DFT results

Q: What does r2SCAN+rVV10 give for the (1 0 0) surface of rock-salt LaSe (LaSe termination above LaSe)?
A: The work function is 2.41 eV.

Q: What does r²SCAN give for the (1 1 0) surface of Nd2Ni2In [P4/mbm, tetragonal] (half a plane of Nd termination above 2 In)?
A: The work function is 3.59 eV.